Calculated properties

Pt3In (P63/mmc); DFT (r2SCAN); field gradient Vzz (Pt) -5.26 ×10²¹ V/m²; field gradient's asymmetry (Pt) 0.00
BaAg2SiSe2S2 (C2, monoclinic); r2SCAN+rVV10; rms displacement at 298 K (S, a) 0.112 Å; rms displacement at 298 K (S, b) 0.110 Å; rms displacement at 298 K (S, c) 0.106 Å